DFT results

The reaction Ti-O + H2O → Ti-OH + H-O of one molecule with one Ti-O bond in amorphous phase of SrTiO3 (one site chosen for a low-lying TS, bond length 1.76 Å, attacked Ti neighbors: 5 O, leaving O neighbors: 1 Ti + 2 Sr, angles to the bond: 96°, 141°) was studied in transition-state theory on r²SCAN+rVV10 (remark: not checked against measurements; a learned potential made the glass; other bonds change too; may be several orders of magnitude too high; the search is unsure in glasses with a metal; includes the molecule's move from another atom, where it may react more easily; the attacked bond doesn't fully break; no tunnelling or back reaction), where its log10 of the rate constant in s⁻¹ from the pre-reaction complex at 25 °C equals 12.1.